With r2SCAN+D3(BJ)-ATM, we obtain for the (11-20) surface of BaGaAl (P-6m2) (17.7 Å film) an average DOS within approximately ±0.2 eV of the Fermi level of 0.628 states/eV per atom.

Calculations on Pb2Na2S3 (C2/m, #12) with PET-MAD-S 1.6 (machine-learned potential) yield an incompressibility of 25 GPa.

With DFT-PBEsol, we obtain for the (100) surface of Ir2GdSi2 (I4/mmm, #139) (t_film = 4.0 Å) (remark: not the ground state) a surface formation energy of 2.2 J/m2.

Calculations on the (100) surface of CsCuBr3 (I4/mmm) (7.3 Å film) with PET-OMat-S (machine-learned potential) yield a surface formation energy of 0.1 J/m2.